DFT results

decomposition of surface-bound CFO to surface-bound CF and oxygen adatom on Pt(111) | harmonic transition-state theory on r2SCAN+rVV10//rev-vdW-DF2 (remark: the same calculation in rev-vdW-DF2 missed its lab check on barriers) | log10 of the forward rate coefficient in s⁻¹ at 200 °C: -11.6 | log10 of the forward rate coefficient in s⁻¹ at 300 °C: -7.6 | log10 of the forward rate coefficient in s⁻¹ at 400 °C: -4.7 | log10(k_rev/s⁻¹) at 300 °C, per site at unit coverages: -4.4